Computed values

Nb2Fe3Co (space group R-3m), Ni substituting for Fe, 1 in 12
functional: r2SCAN
D(E) averaged from about 0.4 eV below to about 0.4 eV above EF: 1.006 states/eV per atom
degree of spin polarisation around EF: 8.93 %
maximum spin magnetic moment on a single atom: 2.620 μ_B